First-principles data

| crystal | space group | case | functional | distance between the slab's top and bottom atomic planes, not counting H [Å] | minimum pair distance r_min (H atoms omitted) [Å] |
|---|---|---|---|---|---|
| zinc-blende SiGe(110) surface | - | H-passivated thin film, t = 7.8 Å | r2SCAN | 5.828 | 2.383 |
| orthorhombic SiSn(100) surface | Pmm2 | H-passivated thin film, t = 10.7 Å | PBE | 8.869 | 2.357 |
| 3C-SiC | F-43m | (110) surface, 12.3 Å film, hydrogen-capped | PBE | 10.81 | 1.875 |
| diamond-cubic Ge | Fd-3m | (111) surface, 13.1 Å film, hydrogen-capped | PBEsol | 10.54 | 2.445 |
| zinc-blende SnGe(110) surface | - | H-passivated thin film, t = 8.8 Å | PBE | 6.486 | 2.658 |
| cubic Si(001) surface | Ia3̄ | H-passivated thin film, t = 13.3 Å | r2SCAN | 11.12 | 2.306 |
| R8 Sn(112̄0) surface | - | H-passivated thin film, t = 12.7 Å | PBEsol | 11.23 | 2.809 |
| orthorhombic GeSi₃(110) surface | Pmn2₁ | H-passivated thin film, t = 10.4 Å | PBEsol | 9.628 | 2.339 |
| orthorhombic SnSi₂Ge₃(100) surface | Pmn2₁ | H-passivated thin film, t = 6.2 Å | PBE | 4.145 | 2.355 |
| C | Fd-3m | (111) surface, 12.4 Å film, hydrogen-capped | r2SCAN | 10.75 | 1.533 |
| trigonal Si₃GeSn₂(112̄0) surface | P3m1 | H-passivated thin film, t = 6.1 Å | r2SCAN | 4.674 | 2.363 |
| Ge3Si | P63mc | (10-10) surface, 3.4 Å film, hydrogen-capped | PBEsol | 2.251 | 2.392 |